Simulation summary

Calculations on ordered In0.25Ga0.75As (space group R3m) with r²SCAN yield a ΔE_f of -0.42 eV per atom.

Calculations on Si5C4Ge (space group Cm) with LDA yield a ΔE_f of 0.03 eV per atom.

With LDA, we obtain for Ag2InAlTe2Se2 (space group P1) (remark: doubtful: it includes the strain energy of another functional's geometry) a ΔE_f of -0.32 eV per atom.

With MS2, we obtain for VPtS2Se2 (space group P3m1) (remark: doubtful: it includes the strain energy of another functional's geometry) a ΔE_f of -0.56 eV per atom.